Calculated properties

revPBE run on cadmium oxide CdO (Fm-3m, no. 225), (110)-oriented surface, film thickness 10.0 Å finished: WF = 4.7 eV
PBEsol run on hafnium zirconium tantalum sulfide HfZr2TaS8, neutral v_Zr defect (site 1 of 2) in a sheet, supercell size: 24 atoms finished: WF = 6.5 eV
LDA run on tantalum titanium oxide TaTiO4 (Cmmm, no. 65), (010)-oriented surface, film thickness 13.6 Å finished: WF = 4.7 eV
PBEsol run on (11-20) Al2CS surface (R-3m, no. 166), film thickness 8.0 Å finished: WF = 4.8 eV
PBE run on cobalt gold selenide CoAuSe4 (P21/c, no. 14), (010)-oriented surface, film thickness 9.0 Å finished: WF = 5.1 eV
PBE+D3(BJ) run on Ag3Au intermetallic, (111)-oriented film, thickness ≈ 7 Å finished: WF = 4.8 eV
PBE run on La3ScGe3 (P-6m2), (11-20) surface, 11.7 Å film finished: WF = 3.1 eV
revPBE run on W, (111)-oriented film, thickness ≈ 7 Å finished: WF = 4.1 eV